DFT results

Task: estimate the r2SCAN meta-GGA result for a (101̄0)-oriented TiNi₂ surface (space group #194) (4.1 Å thin film).
Answer: density of states within about 0.2 eV of the Fermi level 1.351 states/eV per atom

Task: estimate the r2SCAN meta-GGA result for a (100)-oriented Mg₅Zn₄ surface (space group #139) (17.5 Å thin film).
Answer: density of states within about 0.2 eV of the Fermi level 0.372 states/eV per atom

Task: estimate the BEEF-vdW result for NdAuSb2 (space group P4/nmm).
Answer: density of states within about 0.2 eV of the Fermi level 1.022 states/eV per atom, spin polarisation near the Fermi level 59.82 % and largest spin moment on one atom 3.096 μB

Q: What does OFR2 give for a (110)-oriented HfTaW₂Si₂ surface (space group #42) (8.7 Å thin film)?
A: The density of states within about 0.2 eV of the Fermi level is 0.786 states/eV per atom.

Q: What does WC give for a (100)-oriented NbRu₅ surface (space group #65) (7.6 Å thin film) (remark: doubtful: the average over energy may be far from the value at the Fermi level itself, and can even change the other way)?
A: The density of states within about 0.2 eV of the Fermi level is 1.413 states/eV per atom.

Task: estimate the GGA-PBEsol result for the (11-20) surface of AuInSb (space group P3m1) (6.1 Å film).
Answer: density of states within about 0.2 eV of the Fermi level 0.355 states/eV per atom

Q: What does HSE06 hybrid DFT give for a (101̄0)-oriented Hf₆Si₂P surface (space group #189) (18.6 Å thin film)?
A: The density of states within about 0.2 eV of the Fermi level is 0.366 states/eV per atom.

Q: What does r2SCAN meta-GGA give for the (11-20) surface of CaScB4 (space group P6/mmm) (6.3 Å film)?
A: The density of states within about 0.2 eV of the Fermi level is 0.243 states/eV per atom.

Task: estimate the HSE06 hybrid DFT result for a (110)-oriented Y₄ScS₄ surface (space group #87) (11.9 Å thin film).
Answer: density of states within about 0.2 eV of the Fermi level 0.515 states/eV per atom

Q: What does HSE06 hybrid DFT give for a (110)-oriented RhCo₄ surface (space group #139) (3.6 Å thin film) (remark: doubtful: the cells may be in different spin or electronic states, so their differences needn't come from the stated change)?
A: The density of states within about 0.2 eV of the Fermi level is 0.315 states/eV per atom, the spin polarisation near the Fermi level is -18.97 % and the largest spin moment on one atom is 2.151 μB.

Q: What does r2SCAN meta-GGA give for a (110) film of ScIrGa2 (about 8 Å thick (on the ordered crystal's own axes), with Y for the outermost Sc)?
A: The density of states within about 0.2 eV of the Fermi level is 0.531 states/eV per atom.

Task: estimate the WC result for a (010)-oriented AgSn₅ surface (space group #65) (7.3 Å thin film) (remark: doubtful).
Answer: density of states within about 0.2 eV of the Fermi level 0.647 states/eV per atom

Q: What does r2SCAN meta-GGA give for a (001) thin film of Ca₂PtAs₂ (thickness ≈ 10 Å, indices referred to the ordered cell, Bi substituted for the outermost As)?
A: The density of states within about 0.2 eV of the Fermi level is 0.381 states/eV per atom.

Task: estimate the r2SCAN meta-GGA result for the (001) surface of MgScPt (space group Pnma) (12.4 Å film).
Answer: density of states within about 0.2 eV of the Fermi level 0.598 states/eV per atom

Task: estimate the optPBE-vdW result for a (001)-oriented LaIn₃Bi₂ surface (space group #15) (18.4 Å thin film).
Answer: density of states within about 0.2 eV of the Fermi level 0.450 states/eV per atom

Task: estimate the r2SCAN+SOC result for Mg₂Ag₂In (space group #127) (remark: doubtful).
Answer: density of states within about 0.2 eV of the Fermi level 0.221 states/eV per atom